Within PBEsol, trigonal BiTlMgCl<sub>6</sub> (P312) ((11-20) plane strained biaxially by +1.2%) is found to have a total energy per atom referenced to zero strain of 0.557 meV atom⁻¹ and a mean in-plane stress σ<sub>∥</sub> (positive = tensile) of 0.246 GPa.